We ran ωB97X-D3(BJ) on the transition state of the gas-phase abstraction Sc(MeCp)3 + CH3 → Sc(cyclo[C(CH2)CHCHCHCH])(MeCp)2 + CH4 (along the doublet reaction coordinate) and found that its abs(ν_imag) is 1716 cm-1, its q_Hirshfeld (first reactant fragment) is 0.00 e and its Nα − Nβ on the first reactant fragment is 0.47.
When an interstitial H atom (H(i)) in zinc monoselenide (q = +1, without phonon-carrier scattering) is calculated with r²SCAN + T-matrix and Boltzmann transport (remark: this method missed its lab check on dopants that give free carriers; the defect's scattering is probably a little low; rough, as an atom is too loosely held to be harmonic), the lattice thermal conductivity at room temperature for a defect concentration of 1 × 10¹⁷ cm⁻³ is 18.2 W/m·K, the kL (300 K, defect conc. 1e18 cm⁻³) is 18.0 W/m·K, the phonon contribution to the thermal conductivity at room temperature with 1 × 10¹⁹ defects per cm³ is 16.5 W/m·K, the κL at room temperature with 1 × 10²⁰ defects/cm³ is 10.9 W/m·K and the κ_lat(300 K) at a defect concentration of 1×10²¹ cm⁻³ is 4.30 W/m·K.
When one Pb atom on free-standing pristine monolayer 1H-MoSe2 is calculated with r²SCAN+rVV10 (remark: not checked against measurements; assumes that the spin changes freely), the permeation barrier across the sheet, referenced to the landing site is 5.53 eV.
When the etch step (*N)2(*NH)Si(SH) + HF(g) → (*N)2(*NH)SiF + H2S(g) (HF replacing SH) on β-Si3N4(0001) surface with 6.0 NH2 groups and 6.0 NH groups per nm² (periodic slab with a lateral area of 1.50 nm²) is calculated with transition-state theory on rev-vdW-DF2//r²SCAN+rVV10 (remark: r2SCAN+rVV10 missed its lab check on barriers), the base-10 logarithm of the first-order rate constant in s⁻¹ for reaction of the adsorbed reactant at 25 °C is -20.1, the base-10 logarithm of the first-order rate constant in s⁻¹ for reaction of the adsorbed reactant at 250 °C is -6.1 and the base-10 logarithm of the first-order rate constant in s⁻¹ for reaction of the adsorbed reactant at 600 °C is 1.4.
When the gas-phase ligand exchange Ni(tmeda)Cl2 + Al(C2H5)3 → Ni(tmeda)(C2H5)Cl + Al(C2H5)2Cl (tmeda: tetramethylethylenediamine) is calculated with PBE0-D3(BJ)//ωB97X-D3(BJ) (remark: not checked against measurements; a ground state's spin is unsure), the ΔHr(T = 298 K) is 22.7 kJ mol⁻¹.
We ran HSE06//r²SCAN+rVV10 on the reaction HBr(g) → HBr(surface, split or whole) on initially bare 4H-SiC(11-20), after adsorbing 7.5 HBr per nm² (1.07 nm² cell) (remark: r2SCAN+rVV10 missed its lab check on metals) and found that its mean reaction energy between zero coverage and this coverage is -3.04 eV and its mean ΔE_rxn from 3.7 nm⁻² up to this coverage is -2.80 eV.
We ran binary-encounter-Bethe (BEB) theory on Hartree-Fock orbitals with an ωB97M-V threshold on gaseous V(NtBu)Cl3 (name: (tert-butylimido)trichlorovanadium) (remark: not checked against measurements; its ionization threshold is unsure) and found that its maximum total EI cross section is 23.4 Å² and its electron impact energy at maximum σ_ion is 77 eV.
When the reaction C2H5* + H* → C2H6(g) (recombinative desorption) at two bonded surface atoms (Al-C2H5 and Sb-H) on otherwise clean AlSb(110) (1.61 nm² cell) is calculated with ωB97M-V//r²SCAN+rVV10 (remark: r2SCAN+rVV10 missed its lab check on barriers), the activation energy is 1.43 eV and the reverse barrier from the adsorbed products is 1.78 eV.
When the reaction Ti* + 2 In(CH3)3(g) → [2 In in Ti's place, with 2 CH3 adsorbed]* + Ti(CH3)4(g) at a top Ti atom (originally bonded to 5 O) on clean TiO2(110) (rutile) (lateral cell area of 1.15 nm²) is calculated with ωB97M-V//r²SCAN+rVV10 (remark: not checked against measurements; a state may be metastable; sensitive to the slab's thickness; the new atom lies far from the old one's site), the reaction energy ΔE of the surface conversion is 1.30 eV.
When the Si vacancy on Si/W-terminated C11b WSi2(110) (ideal cut) is calculated with r2SCAN (remark: not checked against measurements; this ideal face wouldn't be stable in equilibrium), the Vineyard attempt frequency along [-110] is 9.4 THz and the magnitude of the imaginary frequency at the saddle point, along [-110] is 1.3 THz.
When the recoil ejection of F from the surface of Mo(110), with half a layer of O in threefold hollows (2×1), then modified (added F: 3.6 per nm²) (momentum imparted along the outward normal to the topmost atom, F, held to the surface by 3 F-Mo bonds, 1.12 nm² surface cell at 0 K) is calculated with r²SCAN+rVV10 on r²SCAN geometries (remark: the same calculation in r2SCAN missed its lab check on differences between elements' cohesive energies), the neutral F removal energy at frozen geometry is 5.06 eV.
We ran HSE06 on a Zn–Sb defect pair (Zn(Sn)–Sb(Sn)) in tetragonal rutile tin(IV) oxide (charge +1, spin 1, about C1 symmetry, nucleus: Sn with 6 O at 2.00 to 2.14 Å, 2.14 Å from the atom with the most spin) and found that its site spin magnetisation (Voronoi-cell integration) is -0.006 electrons, its s-projected spin magnetization within the atom's PAW sphere is -0.004 electrons, its p contribution to the site's PAW-sphere spin magnetisation is -0.007 electrons, its integrated d spin density inside the atomic PAW sphere is -0.002 electrons and its f-orbital spin population in the atom's PAW sphere is 0.001 electrons.